Simulation summary

DFT (r2SCAN) gives Br_Se in trigonal CdZnSSe in P3m1, No. 156 (1 of 9 replaced) a lattice constant a of 4.055 Å, a lattice constant c of 6.833 Å, an average bond length at the dopant site (4 nearest neighbors) of 2.777 Å and an atomic volume change ΔΩ/Ω0 of 1.443 %.

DFT-PBE predicts that PbSi2Ge3 in Imm2 has a DOS near EF (about ±0.4 eV) of 0.117 states/eV per atom.

SevenNet-l3i5 (machine-learned potential) predicts that F_O (site 4 of 4) in monoclinic HZO in Pc, No. 7 (1 of 16 replaced) has a substitution energy of 0.48 eV.

DFT-PBE gives a neutral Ga vacancy in zinc-blende GaP in F-43m (32-atom cell, Ga-rich) a formation energy of 4.37 eV.